According to r2SCAN meta-GGA, tetragonal Ni2BaP4 has a spin polarisation of the current, negative for the minority spin of 0.0 %, a lowest plasma frequency of any direction of 3.43 eV, a highest plasma frequency of any direction of 3.67 eV, a resistivity times mean free path of 19.6 10⁻¹⁶ Ω m², a resistivity times mean free path, along the best axis of 19.1 10⁻¹⁶ Ω m² and a resistivity times mean free path, along the worst axis of 20.7 10⁻¹⁶ Ω m².

According to r²SCAN+rVV10, fluorite-type BaCl2 has a lowest optical vibration of 135 cm⁻¹ and a top vibration frequency of 211 cm⁻¹.